## dimolybdenum nitride (I4₁/amd), Ti_Mo
optB86b-vdW on r2SCAN geometries results
remark: not checked against measurements; the host's order may not be its lowest; the perfect host can distort, which makes this less sure; may not be converged with the cell's size
defect formation energy of dissolved Ti, chemical potentials fixed by bulk Ti and bulk Mo: -2.29 eV

## bare (110)-oriented molybdenum surface, C atom (bonded to H and 2 C, and to Mo of the surface; C-C 1.43 to 1.46 Å, C-surface Mo 2.25 Å; one of 2 alike) of intact adsorbed benzotriazole, at a coverage of 0.89/nm²
RPBE ΔSCF on r2SCAN+rVV10 geometries results
remark: not checked against measurements
core-level C 1s binding-energy shift (relative to C bonded to H and 2 C in gaseous benzotriazole, 1.38 and 1.41 Å from its heavy neighbours, after adding the adsorbate-free surface's work function): -1.77 eV

## W (110), bare, reaction Hf(OiPr)4 → Hf(OiPr)3* + OiPr* (Hf(OiPr)4 = tetraisopropoxohafnium) at a full inhibitor layer of butanethiol (bound by BuSH → C4H9* + S* + ½ H2; 2.7 per nm²), less one molecule per cell,, lateral cell area 1.48 nm², under 10 Pa of gas
transition-state theory on rev-vdW-DF2//r2SCAN+rVV10 results
remark: not checked against measurements; a higher saddle may lie on the way; an unconfirmed saddle; the inhibitors move aside, over an unknown barrier; with estimated vibrations
log10 of the forward rate constant from the adsorbed state (s⁻¹) at 250 °C: 4.7

## gas-phase negative ion formation via e⁻ + LaCl₂Br → LaClBr⁻ + Cl
CCSD(T)//ωB97X-D3(BJ) results
remark: not checked against measurements
thermochemical threshold at 0 K: 3.79 eV